First-principles data

We ran BEEF-vdW on the (010) face of Cs4RuO4 (No. 12) (13.2 Å slab) and found that its VBM depth below vacuum is 2.9 eV.
We ran M06-SX on ordered Pb2SnSe1.5Te1.5 (No. 1) and found that its calculated widest DOS gap near the Fermi level E_F is 0.583 eV and its calculated gap between the highest occupied and lowest unoccupied levels is 0.583 eV.
We ran r²SCAN on a Sc_Ca center (9-fold site) in Ca2MgAsSb (No. 36) (1 of 12 replaced) and found that its unit-cell parameter a is 4.399 angstrom, its lattice constant b is 16.51 angstrom, its c is 7.558 angstrom, its average distance from the dopant site to its 9 nearest neighbors is 3.207 angstrom and its relative change in volume per atom is -1.813 %.
When a neutral Pt vacancy (site 2 of 5) in HfMn3Pt12 (P4/mmm) (32-atom cell) is calculated with PBEsol+DMFT, the highest long-lived on-site d-electron moment in the paramagnetic (PM) phase is 4.019 μ_B and the highest instantaneous on-site magnetic moment of the d electrons is 4.123 μ_B.
When Rh6CoNiAl8 (No. 139) is calculated with HSE (remark: doubtful: it includes the strain energy of another functional's geometry), the mixing energy relative to Rh3CoAl4 and Rh3NiAl4 in the P4/mmm structure is 28.05 meV atom⁻¹.
We ran r2SCAN+SOC on the (10-11) face of AlB2-type zirconium boride (8.6 Å slab) and found that its surface energy γ is 2.9 J m-2.
We ran r²SCAN on the (110) surface of Hf3MnIr2 (P4/mmm) (9.2 Å film) and found that its ⟨d_NN⟩ is 2.732 angstrom, its vertical distance between the film's topmost and bottommost nuclei is 7.163 angstrom and its separation of the closest pair of atoms is 2.648 angstrom.
We ran r²SCAN on Cr4AgZnS8 (No. 216) and found that its DOS near E_F (about ±0.4 eV) is 0.298 states/eV per atom, its spin polarization around the Fermi energy is 72.55 % and its highest spin moment of any atom is 2.778 μ_B.